Simulation summary

r2SCAN shifted to the HSE06 gap run on Li3In(BO3)2 in No. 14 finished: refractive index at long wavelengths = 1.67, electronic permittivity = 2.79, refractive index at 589 nm = 1.69, birefringence at long wavelengths = 0.057, birefringence at 589 nm = 0.060, Abbe number = 58
r²SCAN run on Rb2Be2Si6O15 in No. 36 finished: field gradient Vzz (Be) = -0.39 ×10²¹ V/m², field gradient's asymmetry (Be) = 0.29, quadrupole coupling size (Be) = 0.498 MHz, highest NQR line (Be) = 0.253 MHz
r2SCAN+U run on RbSr2Cr2F11 in No. 139 finished: mean Bader basin volume (Rb) = 27.3 Å³, mean Bader basin volume (Sr) = 16.2 Å³, mean Bader basin volume (Cr) = 7.4 Å³, mean Bader basin volume (F) = 14.4 Å³
r²SCAN run on SrMgAu2 in No. 62 finished: wavelength (dip in reflectance) = 480 nm, reflectance (dip in reflectance) = 52 %
r²SCAN run on Pd25Ge9 in P-3 finished: resistivity times mean free path along worst axis = 29.3 ×10⁻¹⁶ Ω m²
r²SCAN run on Ca3MnN3 in Cmcm finished: magnetic moment = 0.00 μB per atom
r2SCAN+rVV10 run on K3Tl3SnBr8 in No. 166, 119Sn Mössbauer parameters finished: isomer shift against CaSnO3 or SnO2 (Sn) = 4.26 mm/s, quadrupole splitting (Sn) = -0.02 mm/s, field gradient Vzz (Sn) = 0.185 ×10²¹ V/m², field gradient's asymmetry (Sn) = 0.00
r²SCAN run on Hf6Si2P in No. 189 finished: interband ε2 (0.5 eV) = 51, interband ε2 (0.75 eV) = 38, interband ε2 (1 eV) = 30, interband ε2 (1.25 eV) = 31, interband ε2 (1.5 eV) = 32, interband ε2 (2 eV) = 31
r²SCAN run on ZrFe2Al5 in Cmme finished: formation energy = -0.35 eV per atom
r²SCAN run on ScNiZn in Cmcm finished: colour CIELAB (L*) = 76, colour CIELAB (a*) = 2, colour CIELAB (b*) = 0.00, colour CIELAB (C*) = 2
r²SCAN run on NbV2Ge6 in C222 finished: site moments (V) = 0.51 μB
r2SCAN+rVV10 run on sodium tellurate dihydrate in No. 15 finished: elastic constant (C11) = 84.9 GPa, elastic constant (C12) = 32.5 GPa, elastic constant (C13) = 12.1 GPa, elastic constant (C22) = 87.3 GPa, elastic constant (C23) = 9.1 GPa, elastic constant (C33) = 120 GPa
r²SCAN run on AgTeF6 in No. 163 finished: states at the Fermi level = 0.24 per eV per atom
r2SCAN+rVV10 run on Rb2PbUS4 in P2/m finished: hole mass (along b) = 0.88 m_e
r²SCAN run on BaAuO2 in C2/m finished: bulk over shear modulus = 3.13, longitudinal sound speed = 3.73 km/s, transverse sound speed = 1.77 km/s, mean sound speed = 1.99 km/s, Debye temperature = 226 K, minimum lattice thermal conductivity = 0.59 W/(m K)
r2SCAN+U shifted to the HSE06 gap run on Ra2CoF6 in No. 139 finished: onset of direct absorption at 1 per μm = 6.87 eV, computed onset above band gap = 1.82 eV, onset of direct absorption at 10 per μm = 6.93 eV, direct absorption at 589 nm = 0.00 per μm, efficiency of an ideal solar cell 0.5 μm thick by direct absorption = 0.0 %
r2SCAN+rVV10 run on CoTeI in No. 59 finished: mean Bader charge (Co) = 0.30 e, mean Bader charge (Te) = -0.02 e, mean Bader charge (I) = -0.28 e
r²SCAN run on Mg5Pd2Sn4 in Pbam finished: mean Bader charge (Mg) = 1.56 e, mean Bader charge (Pd) = -1.70 e, mean Bader charge (Sn) = -1.10 e
r²SCAN run on K2LiIrF6 in Fm-3m finished: formation energy = -2.57 eV per atom
r2SCAN+U run on Ba2FeScO5 in No. 36 finished: mean Bader charge (Ba) = 1.55 e, mean Bader charge (Fe) = 1.73 e, mean Bader charge (Sc) = 2.03 e, mean Bader charge (O) = -1.37 e
HSE06 run on Na2SrWF8 in Pmmm finished: computed band gap = 3.08 eV
r²SCAN run on RaCuTe2O7 in No. 40 finished: electron mass (along a) = 1.2 m_e, electron mass (along c) = 1.9 m_e
r²SCAN run on HfAuIn in No. 139 finished: volume = 21.8 Å³ per atom
r2SCAN+U run on CuHgMn2O6 in No. 12 finished: distance to the next valence band of its spin = 0.60 eV